Computed values

At the HSE06 level, an O vacancy near the interface in Hf0.5Zr0.5O2/SiO2/Si(001) (3.6 Å into the amorphous Hf0.5Zr0.5O2 from interface 2, the first interface of SiO2 with Hf0.5Zr0.5O2, at a site bonded to 1 Hf + 3 Zr) (remark: one site in one model; a metastable level; a nearby site is lower; a lower state of another sort isn't counted; this method missed its lab check; includes rebonding) shows an optical (vertical) transition level ε_opt(+1→0) above the valence band edge of Si of 1.52 eV, a structural relaxation energy after vertical charging, q = +1 to q = 0 of 0.84 eV and a configuration-coordinate difference ΔQ between the +1 and 0 charge states of 6.0 amu^½ Å.